DFT results

1. amorphous indium gallium zinc oxide with an atomic ratio of In:Ga:Zn = 1:3:6, Zn atom (bonded to 2 O and 1 H; to 3 O without the defect; 1.45 Å from the defect) at an O vacancy holding one H (charge -1; as H on metal; the missing O was bonded to 1 Ga and 3 Zn; nearest metals Zn at 1.5 Å, Ga at 1.7 Å, Zn at 2.0 Å, Zn at 2.3 Å and Ga at 3.4 Å): HSE06 on r2SCAN geometries (remark: such values missed their lab check; a learned potential made the glass; metals trap two of the electrons, and in HSE06 such forms are almost never as stable as charge +1) ⁶⁷Zn quadrupole coupling constant (C_Q) -11.6 MHz
2. a-GaZnO (Ga:Zn = 1:2), Zn atom (bonded to 4 O; 3.90 Å from the defect) at an O vacancy holding two H (charge 0; as two H on metals; the missing O was bonded to 1 Ga and 3 Zn; nearest metals Ga at 1.7 Å, Zn at 2.2 Å, Zn at 2.4 Å, Zn at 2.5 Å and Zn at 3.3 Å): LAK on r2SCAN geometries (remark: such values missed their lab check; a learned potential made the glass; includes a lasting rearrangement of the glass) ⁶⁷Zn quadrupole coupling constant (C_Q) 16.1 MHz
3. a-GaZnO (Ga:Zn = 1:1), Zn atom (bonded to 4 O; 3.88 Å from the defect) at interstitial H (charge -1; as H on metal; nearest metals Zn at 1.7 Å, Zn at 1.7 Å, Zn at 2.8 Å, Zn at 3.1 Å and Ga at 3.2 Å): HSE06 on r2SCAN geometries (remark: such values missed their lab check; a learned potential made the glass; usually not the lowest form at this charge) ⁶⁷Zn quadrupole coupling constant (C_Q) 21.0 MHz
4. amorphous In-Zn oxide (In:Zn = 1:3), Zn atom (bonded to 4 O; 3.09 Å from the defect) at interstitial H (charge +1; as a hydroxyl; nearest metals Zn at 2.2 Å, Zn at 2.5 Å, In at 2.7 Å, In at 2.8 Å and Zn at 2.8 Å): LAK on r2SCAN geometries (remark: such values missed their lab check; a learned potential made the glass) ⁶⁷Zn quadrupole coupling constant (C_Q) -18.9 MHz
5. amorphous indium gallium zinc oxide with an atomic ratio of In:Ga:Zn = 3:1:1, Zn atom (bonded to 4 O; 2.96 Å from the defect) at interstitial H (charge -1; as H on metal; nearest metals Ga at 1.8 Å, In at 1.9 Å, Zn at 3.0 Å, In at 3.4 Å and In at 3.4 Å): LAK on r2SCAN geometries (remark: such values missed their lab check; a learned potential made the glass; usually not the lowest form at this charge) ⁶⁷Zn quadrupole coupling constant (C_Q) 18.9 MHz
6. a-InGaZnO4 cooled at a rate of 270 × 10¹² K/s, Zn atom (bonded to 4 O; 3.12 Å from the defect) at interstitial H (charge -1; as a hydroxyl; nearest metals In at 2.4 Å, In at 2.6 Å, Zn at 2.6 Å, Zn at 2.8 Å and Ga at 2.9 Å): r2SCAN (remark: such values missed their lab check; a learned potential made the glass; it may ionize in a larger cell; metals trap two of the electrons, and in HSE06 such forms are almost never as stable as charge +1; includes a lasting rearrangement of the glass) ⁶⁷Zn quadrupole coupling constant (C_Q) 23.2 MHz, η_Q 0.77
7. amorphous indium gallium zinc oxide with an atomic ratio of In:Ga:Zn = 3:2:1, Zn atom (bonded to 5 O at 2.02 to 2.21 Å), quenched, defect-free, sample ID 5: HSE06 on r2SCAN geometries (remark: such values missed their lab check; a learned potential made the glass) ⁶⁷Zn quadrupole coupling constant (C_Q) 20.2 MHz
8. a-InZnO (In:Zn = 1:2), Zn atom (bonded to 4 O at 1.93 to 2.09 Å), quenched, defect-free, sample ID 3: r2SCAN (remark: such values missed their lab check; a learned potential made the glass) ⁶⁷Zn quadrupole coupling constant (C_Q) -12.7 MHz, η_Q 0.40
9. amorphous In-Zn oxide (In:Zn = 1:5), Zn atom (bonded to 3 O; to 4 O without the defect; 1.67 Å from the defect) at an O vacancy (charge 0; the missing O was bonded to 4 Zn; nearest metals Zn at 1.7 Å, Zn at 1.7 Å, Zn at 1.8 Å, Zn at 2.4 Å and Zn at 3.2 Å): HSE06 on r2SCAN geometries (remark: such values missed their lab check; a learned potential made the glass) ⁶⁷Zn quadrupole coupling constant (C_Q) 13.8 MHz
10. a-GaZnO (Ga:Zn = 2:1), Zn atom (bonded to 4 O; 2.38 Å from the defect) at an O vacancy (charge 0; the missing O was bonded to 2 Ga and 1 Zn; nearest metals Ga at 1.4 Å, Ga at 1.6 Å, Zn at 2.4 Å, Ga at 3.1 Å and Ga at 3.3 Å): r2SCAN (remark: such values missed their lab check; a learned potential made the glass) ⁶⁷Zn quadrupole coupling constant (C_Q) -26.0 MHz, η_Q 0.16
11. a-InZnO (In:Zn = 2:1), Zn atom (bonded to 4 O at 1.94 to 2.16 Å), quenched, defect-free, sample ID 7: HSE06 on r2SCAN geometries (remark: such values missed their lab check; a learned potential made the glass) ⁶⁷Zn quadrupole coupling constant (C_Q) 24.9 MHz
12. a-GaZnO (Ga:Zn = 1:5), Zn atom (bonded to 4 O; 2.92 Å from the defect) at an O vacancy holding one H (charge +1; as H on metal; the missing O was bonded to 5 Zn; nearest metals Zn at 2.1 Å, Zn at 2.1 Å, Zn at 2.4 Å, Zn at 2.4 Å and Zn at 2.8 Å): LAK on r2SCAN geometries (remark: such values missed their lab check; a learned potential made the glass) ⁶⁷Zn quadrupole coupling constant (C_Q) 35.8 MHz
13. amorphous indium gallium zinc oxide with an atomic ratio of In:Ga:Zn = 1:3:2, Zn atom (neighbours O at 1.95, 2.01 and 2.08 Å; H at 1.63 Å; nearest metal Zn at 2.64 Å; 1.63 Å from the defect) at an O vacancy holding one H (charge +1; as H on metal; the missing O was bonded to 1 Ga and 3 Zn; nearest metals Zn at 1.9 Å, Zn at 1.9 Å, Ga at 2.4 Å, Zn at 3.0 Å and Ga at 3.4 Å): r2SCAN (remark: such values missed their lab check; a learned potential made the glass) ⁶⁷Zn quadrupole coupling constant (C_Q) 22.0 MHz, η_Q 0.86
14. amorphous indium gallium zinc oxide with an atomic ratio of In:Ga:Zn = 2:1:3, Zn atom (bonded to 4 O at 1.95 to 2.04 Å), quenched, defect-free, sample ID 7: r2SCAN (remark: such values missed their lab check; a learned potential made the glass) ⁶⁷Zn quadrupole coupling constant (C_Q) -12.5 MHz, η_Q 0.66
15. amorphous indium gallium zinc oxide with an atomic ratio of In:Ga:Zn = 5:1:3, Zn atom (bonded to 5 O; 3.31 Å from the defect) at an O vacancy holding one H (charge -1; as H on metal; the missing O was bonded to 1 In, 1 Ga and 1 Zn; nearest metals Zn at 1.5 Å, In at 2.1 Å, Ga at 2.5 Å, Zn at 3.3 Å and Zn at 3.4 Å): r2SCAN (remark: such values missed their lab check; a learned potential made the glass; it may ionize in a larger cell; metals trap two of the electrons, and in HSE06 such forms are almost never as stable as charge +1) ⁶⁷Zn quadrupole coupling constant (C_Q) 18.2 MHz, η_Q 0.83
16. a-GaZnO (Ga:Zn = 5:1), Zn atom (neighbours O at 1.99, 2.01, 2.04, 2.06 and 2.36 Å; nearest metal Ga at 2.97 Å; 3.09 Å from the defect) at interstitial H (charge +1; as a hydroxyl; nearest metals Ga at 2.4 Å, Ga at 2.4 Å, Ga at 2.5 Å, Ga at 2.9 Å and Zn at 3.1 Å): LAK on r2SCAN geometries (remark: such values missed their lab check; a learned potential made the glass) ⁶⁷Zn quadrupole coupling constant (C_Q) 12.3 MHz, η_Q 0.22